DFT results

## Cu2EuBaSb2 (P-3m1)
r²SCAN+rVV10 results
europium site moment: 6.85 μ_B

## Ti3GaCN (P-3m1)
r²SCAN results
NN Ti–C separation: 2.06 angstrom
NN Ti–N separation: 2.06 angstrom
NN Ti–Ga separation: 2.79 angstrom

## C15 Al2Lu
r²SCAN results
Fermi-level DOS projected onto Lu 5d orbitals (per eV per Lu atom): 0.95
Fermi-level DOS projected onto Lu 4f orbitals (per eV per Lu atom): 0.003
Fermi-level DOS projected onto Al 3p orbitals (per eV per Al atom): 0.28

## MnGeTeO6 (P312)
HSE06 results
size of the largest magnetic moment inside any manganese atomic sphere: 4.37 μ_B

## CoNi2Pt6 (P-1)
r²SCAN results
mean atomic volume: 14.0 Å^3/atom

## TiNbMoAl (F-43m)
r²SCAN results
real permittivity ε′ at 633 nm: 3.9
imaginary dielectric function ε2(633 nm): 23

## PdAgLiCl6 (P42nm)
r²SCAN shifted to the HSE06 gap results
ordinary index no at 589 nm (E ⊥ c): 2.55
n (E ∥ c, λ = 589 nm): 2.02

## RhMo3Nb4 (Pmmm)
r²SCAN results
NN Nb–Mo separation: 2.73 angstrom
NN Nb–Rh separation: 2.78 angstrom

## RhBiSr3O6 (R-3c)
r²SCAN shifted to the HSE06 gap results
absorption threshold for vertical transitions at α = 1 μm⁻¹: 3.12 eV
theoretical offset of the absorption onset above the band gap: 0.08 eV
absorption threshold for vertical transitions at α = 10 μm⁻¹: 3.32 eV
direct absorption coefficient at 589 nm: 0.00 per μm
ideal PCE at 0.5 μm absorber thickness (direct transitions only): 3.2 %

## Ru4V3Ge (R-3m)
r²SCAN results
4p orbital population per Ge atom (occupied states): 2.9
DOS-weighted average of E − EF over occupied Ge 4p states: -5.00 eV

## MnZn2Rb3F9 (P-3m1)
HSE06 results
size of the largest magnetic moment inside any manganese atomic sphere: 4.28 μ_B

## In2Pt2Sc (Pmmn)
r²SCAN results
spectral extent of optical hyperbolicity: 0.00 eV
average interband ε₂ between 800 and 2500 nm: 29

## Au8Mg2Y (C2/m)
r²SCAN results
4d orbital population per Y atom (occupied states): 2.3
DOS-weighted average of E − EF over occupied Y 4d states: -3.39 eV
5d orbital population per Au atom (occupied states): 9.7
DOS-weighted average of E − EF over occupied Au 5d states: -4.78 eV

## AgCuBa (P-6m2)
r²SCAN results
11 component of the elastic stiffness tensor in Voigt notation: 69.5 GPa
12 component of the elastic stiffness tensor in Voigt notation: 35.4 GPa
13 component of the elastic stiffness tensor in Voigt notation: 27.8 GPa
33 component of the elastic stiffness tensor in Voigt notation: 49.3 GPa
44 component of the elastic stiffness tensor in Voigt notation: 20.7 GPa

## ZnCaAsBr (R-3m)
r²SCAN+rVV10 shifted to the HSE06 gap results
ordinary index no at 589 nm (E ⊥ c): 2.91
n (E ∥ c, λ = 589 nm): 2.64

## C9H11NO3S (P21/m)
r²SCAN+rVV10 shifted to the HSE06 gap results
RI (long-wavelength limit): 1.75
high-frequency relative permittivity: 3.06
n(589 nm): 1.80
optical birefringence (λ → ∞): 0.346
birefringence at a wavelength of 589 nm: 0.410
constringence: 18

## MnZnN (Cm)
r²SCAN results
mean atomic volume: 11.8 Å^3/atom

## RhW3V4 (Pmmm)
r²SCAN results
average atomic basin volume of vanadium from Bader analysis: 10.0 Å³
average atomic basin volume of tungsten from Bader analysis: 18.4 Å³
average atomic basin volume of rhodium from Bader analysis: 18.4 Å³

## Zn8Cu4Sr (I4/mmm)
r²SCAN results
average atomic basin volume of strontium from Bader analysis: 17.1 Å³
average atomic basin volume of copper from Bader analysis: 14.1 Å³
average atomic basin volume of zinc from Bader analysis: 15.0 Å³

## Sn2CuSeS3 (R-3m)
r²SCAN results
mean atomic volume: 22.1 Å^3/atom

## Hf2Sb (I4/mmm)
r²SCAN results
net spin moment: 0.00 μ_B/atom

## Ge7Si9 (P1)
r²SCAN results
24 component of the elastic stiffness tensor in Voigt notation: 0.0 GPa
25 component of the elastic stiffness tensor in Voigt notation: 0.1 GPa
26 component of the elastic stiffness tensor in Voigt notation: 0.0 GPa
34 component of the elastic stiffness tensor in Voigt notation: 0.0 GPa
35 component of the elastic stiffness tensor in Voigt notation: 0.1 GPa
36 component of the elastic stiffness tensor in Voigt notation: 0.0 GPa

## InRhTi (P4/mmm)
r²SCAN results
NN Ti–Rh separation: 2.61 angstrom
NN Rh–In separation: 2.85 angstrom
In–In nearest-neighbor distance: 3.00 angstrom

## TcTlF6 (R-3m)
HSE06 results
theoretical Eg (direct): 1.91 eV